According to DFT-r2SCAN, Pr2Co12P7 (P-6) has a volume per atom of 12.4 Å3/atom.
At the DFT-r2SCAN level, PtRh4Mn5 (R-3m) shows a volume per atom of 14.2 Å3/atom.
According to DFT-r2SCAN, V8C7 (I4_1/amd) (no spin) has a volume per atom of 9.5 Å3/atom.
According to r2SCAN+rVV10, RuAuF7 (P-1) has a volume per atom of 13.8 Å3/atom.
According to DFT-r2SCAN, Al2BN3 (C2) has a volume per atom of 9.7 Å3/atom.
According to DFT-PBEsol, Fe3C4H6S3 (C2/m) has a volume per atom of 12.5 Å3/atom.
At the r2SCAN+U+rVV10 level, TaFeO4 (P2/c) shows a volume per atom of 11.0 Å3/atom.
According to DFT-r2SCAN, Cr2In2O7 (Cc) has a volume per atom of 10.8 Å3/atom.
At the DFT-r2SCAN level, Au4Ag2Ra (I4/mmm) shows a volume per atom of 21.8 Å3/atom.
At the DFT-r2SCAN level, IrRh2V (P4/mmm) shows a volume per atom of 13.6 Å3/atom.
At the r2SCAN+rVV10 level, Ge2SiS6 (R-3m) shows a volume per atom of 19.4 Å3/atom.
At the r2SCAN+rVV10 level, GeV2S7 (P1) shows a volume per atom of 22.2 Å3/atom.